DFT results

beta-gallium sesquioxide (space group C2/m), Fe on the Ga site, charge -1, spin 2, on the Ga site with 6 O at a mean 2.00 Å, about Cs symmetry, nucleus: Ga with 6 O at 1.89 to 2.11 Å, 3.04 Å from the atom with the most spin, mean of 2 alike by HSE -> nuclear quadrupole coupling constant (NQCC) of gallium-69 -7.96 MHz, asymmetry parameter of the electric-field-gradient (EFG) tensor 0.56, spin-up minus spin-down electron count in the atom's Voronoi cell -0.001 electrons, s-projected spin magnetization within the atom's PAW sphere -0.002 electrons
α-gallium mononitride, pair made of Sc on the Ga site and Mn on the Ga site, charge 0, spin 2, about Cs symmetry, nucleus: Ga with 4 N at 1.94 to 1.95 Å, 3.13 Å from the atom with the most spin, mean of 2 alike by r2SCAN on HSE06 geometries -> nuclear quadrupole coupling constant (NQCC) of gallium-69 -2.69 MHz, spin-up minus spin-down electron count in the atom's Voronoi cell 0.011 electrons